Simulation summary

Compound & Symmetry & System & Functional & Remark & Result \\
\hline
hexagonal Ba₃RhC₃N₃ & P6₃/m & aluminum at the carbon position, sublattice concentration 1/12 & HSE & - & calculated gap between filled and empty levels 0.000 eV; largest spin moment on one atom 0.043 μB \\
tetragonal HfZrMo & I4mm & - & SG4 & - & density of states within about 0.2 eV of the Fermi level 1.527 states/eV per atom; mean Fermi velocity 2.977 10⁵ m/s \\
stannite Cu₂HgSnSe₄ & I-42m & gold at the copper position, sublattice concentration 1/8 & r²SCAN & - & substitution energy 0.76 eV \\
Y3Pt2AuZn3 & P-62m & (10-10) surface, 6.3 Å film & r2SCAN+SOC & - & density of states within about 0.2 eV of the Fermi level 0.609 states/eV per atom \\
orthorhombic VSnS₄ & Imma & (1 1 0) surface plane, 4.9 Å thick layer & GGA-PBEsol & - & surface energy 0.25 J/m2 \\
Nb8Pd & Fmmm & (001) surface, 13.7 Å film & r2SCAN+SOC & doubtful: it includes the strain energy of another functional's geometry & surface energy 2.56 J/m2 \\
BaYAgS2Se & Cmcm & Sb substituting for Se, 1 in 6 & LMBJ & - & net spin moment of the cell 1 μB; largest spin moment on one atom 0.234 μB \\
orthorhombic Mg₃Al₁₃ & Amm2 & neutral vacant aluminum site (site 7 of 7), 32-atom cell, Mg-rich growth conditions & r²SCAN & - & formation energy 0.98 eV \\
rhombohedral CuNO₃ (copper(I) nitrate) & R-3c & phosphorus at the nitrogen position, sublattice concentration 1/8 & r²SCAN & doubtful & substitution energy -5.54 eV \\
orthorhombic Nb₅Cr & Cmmm & (0 1 0) surface plane, 20.0 Å thick layer & rVV10 & - & density of states within about 0.2 eV of the Fermi level 1.231 states/eV per atom \\
tetragonal Ca₄Ru₄B₃C & I4mm & - & r²SCAN & - & density of states within about 0.4 eV of the Fermi level 0.526 states/eV per atom; shear modulus (Hill average) 30.85 GPa; Young's modulus (Hill average) 75.92 GPa; energy of mixing from CaRuB and CaRuC in the P4/nmm structure -6.215 meV/atom \\
SrIrSi & P4/nmm & neutral Si-on-Ir antisite, 24-atom cell & optB88-vdW & - & density of states within about 0.4 eV of the Fermi level 0.499 states/eV per atom \\